DFT results

Compound & Space group & Case & Functional & Remark & Result \\
\hline
B3 magnesium selenide & - & interstitial Se ($\mathrm{Se_{i}}$) & r2SCAN+rVV10 with HSE06 band edges & - & transition level above valence band (+2/+1) 0.17 eV; transition level below conduction band (+2/+1) 3.50 eV; transition level above valence band (+1/0) 0.68 eV; transition level below conduction band (+1/0) 2.99 eV; transition level above valence band (0/-2) 3.46 eV; transition level below conduction band (0/-2) 0.20 eV \\
monoclinic ZrO2 & P21/c & F on O's site next to Mg on Zr's site & DFT-HSE06 & the host may rearrange around F_O–Mg_Zr(+1) & metastable transition level above valence band (+1/0) 1.53 eV; metastable transition level below conduction band (+1/0) 3.68 eV \\
MgIrPdSn & F-43m & (110) surface, ending in MgIrPdSn over MgIrPdSn & DFT-r2SCAN & - & work function 4.37 eV \\
alpha-SnSe & Pnma & Sn vacancy & r2SCAN+rVV10 with HSE06 band edges & further charges may be stable & transition level above valence band (0/-2) 0.06 eV; transition level below conduction band (0/-2) 0.99 eV \\
Ag2CdSiSe4 & I-42m & Se on Cd's site, in the growth that favours it most & r2SCAN+rVV10 with HSE06 band edges & further charges may be stable & formation energy with Fermi level in mid gap 0.89 eV \\
(210)-oriented Pb$_3$SnTe$_4$ surface & Pm$\bar{3}$m & Pb$_2$Te$_2$ termination above PbSnTe$_2$, from the bulk band edges & r2SCAN+rVV10 & - & electron affinity 3.72 eV \\
Zr6CN & P-31c & (0001) surface, ending in N over 3 Zr & DFT-r2SCAN & - & work function 4.19 eV \\
La$_2$ZnPdO$_6$ & P2$_1$/c & Al replacing Zn (AlZn) & r2SCAN with HSE06 band edges & further charges may be stable & unpaired electrons (charge +1) 0.00; unpaired electrons (charge 0) 1 \\
rhombohedral bismuth iodide & - & La replacing Bi (LaBi) & DFT-HSE06 & further charges may be stable & transition level above valence band (0/-2) 2.84 eV; transition level below conduction band (0/-2) 0.24 eV \\
chalcopyrite zinc silicon arsenide & - & Si-on-Zn antisite defect (SiZn) & r2SCAN with HSE06 band edges & - & transition level above valence band (+2/+1) 1.00 eV; transition level below conduction band (+2/+1) 0.77 eV; transition level above valence band (+1/0) 1.27 eV; transition level below conduction band (+1/0) 0.50 eV \\
CuMg2InS4 & I-42m & N on S's site & DFT-HSE06 & further charges may be stable & transition level above valence band (0/-1) 0.84 eV; transition level below conduction band (0/-1) 1.57 eV \\
(110)-oriented ZnCoPdO$_4$ surface & Imma & Zn termination above CoPdO$_4$, from the bulk band edges & DFT-HSE06 & - & electron affinity 3.98 eV \\
NaAgZnF$_4$ & Imma & O replacing F (OF), Wyckoff site 8h, x = 0, y = 0.05, z = 0.24, growth conditions giving the lowest defect formation energy & r2SCAN with HSE06 band edges & further charges may be stable & formation energy with Fermi level in mid gap 2.23 eV \\
columbite-type zinc metavanadate & - & Nd replacing Zn ($\mathrm{Nd_{Zn}}$) & r2SCAN with HSE06 band edges & - & emission width at 300 K (hole capture at charge 0) 0.35 eV \\
(01$\bar{1}$8)-oriented ordered In$_{0.5}$Al$_{0.5}$As surface & R3m & InAlAs termination above As, from the bulk band edges & r2SCAN+rVV10 & - & electron affinity 4.00 eV \\
Ca2AtCl3 & C2/m & - & r2SCAN+rVV10 & - & calculated least direct gap 3.99 eV; calculated band gap with spin-orbit coupling 3.47 eV; calculated least direct gap with spin-orbit coupling 3.53 eV \\
Mg$_2$(SeO$_3$)F$_2$ & Pnma & Ho replacing Mg (HoMg), in the growth regime where the defect forms most readily & r2SCAN with HSE06 band edges & further charges may be stable & formation energy with Fermi level in mid gap 1.59 eV \\
Mo$_2$C (dimolybdenum carbide) & P$\bar{3}$1m & (0001)-oriented surface, C termination above 3 Mo and, on the other side, 3 Mo termination above 2 C & DFT-r2SCAN & - & mean surface energy 3.04 J/m²; mean tensile surface stress averaged over directions 1.0 N/m \\
CdZnSi$_2$P$_4$ & I$\bar{4}$ & As replacing Si (AsSi), 2b position, fractional coordinates 0, 0, 0.5 & r2SCAN with HSE06 band edges & - & zero phonon line (hole capture at charge 0) 1.59 eV; relaxation energy (hole capture at charge 0) 0.24 eV; mean phonon energy (hole capture at charge 0) 36 meV; lower bound on the Huang Rhys factor (hole capture at charge 0) 6.7; classical barrier to nonradiative capture (hole capture at charge 0) 1.90 eV; emission peak if radiative (hole capture at charge 0) 1.35 eV \\
chalcopyrite copper gallium telluride & - & interstitial Ga ($\mathrm{Ga_{i}}$) & r2SCAN+rVV10 with HSE06 band edges & - & transition level above valence band (+1/0) 1.24 eV; transition level below conduction band (+1/0) 0.16 eV; transition level above valence band (0/-1) 1.38 eV; transition level below conduction band (0/-1) 0.02 eV \\
Bi3Se2S2 & C2/m & (110) surface, ending in Se over Bi & r2SCAN+rVV10 & - & outer atoms move out from slab middle (Se) -0.20 Å \\
CrSbSe$_3$ (chromium antimony triselenide) & Pnma & (001)-oriented surface, Se termination above Sb, from the bulk band edges & DFT-HSE06 & - & ionization potential 5.40 eV \\
(101)-oriented HfGeS surface & P4/nmm & S termination above Ge & DFT-r2SCAN & - & surface energy 1.13 J/m² \\
KAgF$_4$ (potassium tetrafluoroargentate(III)) & I4/mcm & (112)-oriented surface, F termination above 2 F, from the bulk band edges & DFT-r2SCAN & - & ionization potential 8.69 eV \\